First-principles data

Zn4S3Se (P3m1), +1% biaxial strain in the (0001) plane / Stillinger-Weber (force field) / E_strained − E_unstrained 1.584 meV per atom / average in-plane stress (tensile positive) 1.242 GPa
CdB4Ge (Pmmm, #47) / GGA-PBE / density of states within about 0.2 eV of the Fermi energy 0.251 states/eV per atom